Q: What does PBEsol on HSE06 geometries give for the Al<sub>Hf</sub>–Al<sub>Hf</sub> center in monoclinic HfO<sub>2</sub> (P2<sub>1</sub>/c, no. 14) (charge -1, spin 1/2, about C1 symmetry, nucleus: Hf with 7 O at 2.09 to 2.24 Å, 3.38 Å from the atom with the most spin) (remark: this charge is never the stable one)?
A: The Voronoi spin population of the atom is -0.002 electrons.